Calculated properties

Formula, Space group, System, Functional, Remark, Result, measured
Sr2Ni9B, P6/mmm, -, DFT (r2SCAN), the magnetic order is undecided, largest atomic moment 0.63 μB; magnetisation 0.22 T; size of the spin polarisation at Fermi level 67 %; lead of parallel spins over the best other order 2 meV per magnetic atom, -
Ag3Al5S9, Cc, -, hybrid DFT (HSE06), -, calculated least direct gap 2.94 eV, -
KErS2, R-3m, -, DFT (r2SCAN), -, bulk modulus 49 GPa, -
Ba3SiO, R-3, -, r2SCAN+rVV10, the magnetic order is undecided, largest atomic moment 0.22 μB; magnetisation 0.00 T; size of the spin polarisation at Fermi level 0.00 %; lead of parallel spins over the best other order -1 meV per magnetic atom, -
KLi2NbS4(101), I-42m, against: InP, "band alignment (HSE06, as a correction to r2SCAN+rVV10)", -, limiting barrier from InP by HSE06 0.05 eV, -
Y3GaTe2, C2/m, -, DFT (PBEsol), -, shear modulus 32 GPa; Young's modulus 83 GPa, -
Co8Al, I4/mmm, -, DFT (r2SCAN), -, density 8.30 g/cm³; energy above competing phases 50 meV/atom; cohesive energy 4.67 eV/atom; states at Fermi level 0.57 per eV per atom, -
CaLaNiTaO6, Pc, -, r2SCAN+U, -, largest atomic moment 1.71 μB; magnetisation 0.00 T; lead of parallel spins over the best other order -7 meV per magnetic atom, -
Fe2Co2BeAs2, I4/m, -, DFT (r2SCAN), -, density 7.47 g/cm³; energy above competing phases 197 meV/atom; cohesive energy 4.09 eV/atom; states at Fermi level 0.56 per eV per atom, -
TiGeF6, P213, -, DFT (r2SCAN), -, bulk modulus 7 GPa, -
CsPtGa6, P4/mmm, -, "a learned potential, on a structure that the potential relaxed and DFT didn't", -, "volume by a learned potential, on a structure that it relaxed and DFT didn't 21.03 Å³ per atom; formation energy by a learned potential, on a structure that it relaxed and DFT didn't -0.269 eV per atom; energy above rivals by a learned potential, on a structure that it relaxed and DFT didn't 78 meV per atom", -
Sn4Os3O14, Cmmm, -, DFT (r2SCAN), -, volume 12 Å³ per atom, -
Y4Pt9Al24(001), P-1, -, the study of adsorption in HSE06 (starting from r2SCAN's structures), -, adsorption energy of CO by HSE06 -0.63 eV, -
Ba6Ca4V6O25, P-3, -, DFT (r2SCAN), -, formation energy -3.1 eV per atom, -
LiTa3N4(10-14), P-3m1, -, DFT (r2SCAN), -, surface energy 1.3 J/m², -
K4Sn3GeO6, R3, -, r2SCAN+rVV10, -, density 4.10 g/cm³; energy above competing phases 31 meV/atom; cohesive energy 4.15 eV/atom, -
Cs3Ag2H4Br4F5(213), P-42m, -, r2SCAN+rVV10, -, surface energy 0.2 J/m², -
Ba2PN3, Cmcm, -, DFT (r2SCAN), -, shear modulus 41 GPa; Young's modulus 107 GPa, -
Ta5Ge2Si, I4/mcm, -, DFT (r2SCAN), -, density 13.82 g/cm³; energy above competing phases 16 meV/atom; cohesive energy 7.02 eV/atom; states at Fermi level 0.51 per eV per atom, -
BaZr12Al2Ge, Cmcm, -, DFT (r2SCAN), -, surface energy of the lowest termination of the easiest face 0.18 J/m²; work function of the lowest termination of the easiest face 2.13 eV, -
Cs3SbO4, Pmmn, -, DD-r2SCANH with spin-orbit coupling, -, calculated band gap 6.5 eV, -
GaHf3N2(10-10), P63/mmc, -, DFT (r2SCAN), -, adsorption energy of whole H2O in r2SCAN -0.89 eV, -
Ba3Pb2TiO9, P-3m1, -, hybrid DFT (HSE06), -, formation energy -2.2 eV per atom, -
Ra2RhH6(111), Fm-3m, -, DFT (r2SCAN), -, surface energy 0.4 J/m², -
Mg5BeAl8Si6C15, Cmcm, -, DFT-LDA, -, volume 10 Å³ per atom, -
KNi2Al2SbSi2O12, C2, -, r2SCAN+U, -, calculated band gap 3.6 eV, -
pyrite platinum dinitride(100), -, -, r2SCAN+rVV10, a learned potential puts a cut that couldn't be used 0.27 J/m² lower, semilocal electron affinity 3.98 eV; semilocal ionisation energy 5.72 eV, -
Sc3TaC4, Pm-3m, (221) surface, DFT (r2SCAN), -, surface energy 1.5 J/m², -
Hf2GeAs, P63/mmc, -, DFT (r2SCAN), -, shear modulus 75 GPa; Young's modulus 188 GPa, -
CsGe2SiAsP2, C2/m, -, r2SCAN+rVV10, -, volume 26 Å³ per atom, -
YAl3C3, P63/mmc, -, DFT (r2SCAN), -, shear modulus 146 GPa; Young's modulus 340 GPa, -
Mn5Ge2, Ibam, -, DFT (r2SCAN), the magnetic order is undecided, net magnetic moment 0.4 μB per atom, "Mn5Ge2 (κ, low-temperature phase): saturation moment per atom 0.14 μB (100 K, N-type ferrimagnet, compensation point 395 K)"